First-principles data

At the r2SCAN level, tetragonal PrCoGe (P4/nmm, #129) shows a ⟨q_Bader⟩(Pr) of 1.34 e, a ⟨q_Bader⟩(Co) of -0.28 e and a ⟨q_Bader⟩(Ge) of -1.06 e. According to r²SCAN+rVV10, monoclinic CsCuCrTeSe2 (P2_1/m, #11) has a ⟨q_Bader⟩(Cs) of 0.78 e, a ⟨q_Bader⟩(Cu) of 0.26 e, a ⟨q_Bader⟩(Cr) of 1.23 e, a ⟨q_Bader⟩(Te) of -0.48 e and a ⟨q_Bader⟩(Se) of -0.89 e. According to r2SCAN, TaCo5 (Cmmm) has a ⟨q_Bader⟩(Ta) of 1.21 e and a ⟨q_Bader⟩(Co) of -0.24 e. According to r2SCAN, monoclinic Pd8In2Bi (C2/m, #12) has a ⟨q_Bader⟩(Pd) of -0.27 e, a ⟨q_Bader⟩(In) of 0.78 e and a ⟨q_Bader⟩(Bi) of 0.61 e. According to r²SCAN+U, Fr2MnV2O6Br2 (Cmm2) has a ⟨q_Bader⟩(Fr) of 0.90 e, a ⟨q_Bader⟩(Mn) of 1.48 e, a ⟨q_Bader⟩(V) of 2.27 e, a ⟨q_Bader⟩(O) of -1.05 e and a ⟨q_Bader⟩(Br) of -0.76 e. At the r²SCAN+rVV10 level, hexagonal W3MoTe6Se2 (P-6m2, #187) shows a ⟨q_Bader⟩(W) of 0.88 e, a ⟨q_Bader⟩(Mo) of 0.65 e, a ⟨q_Bader⟩(Te) of -0.34 e and a ⟨q_Bader⟩(Se) of -0.62 e. At the r²SCAN+U level, ferric orthophosphate-II shows a ⟨q_Bader⟩(Fe) of 2.04 e, a ⟨q_Bader⟩(P) of 3.89 e and a ⟨q_Bader⟩(O) of -1.48 e. At the r2SCAN level, orthorhombic Mg5Ni6In (Cmmm, #65) shows a ⟨q_Bader⟩(Mg) of 1.57 e, a ⟨q_Bader⟩(Ni) of -1.30 e and a ⟨q_Bader⟩(In) of -0.01 e.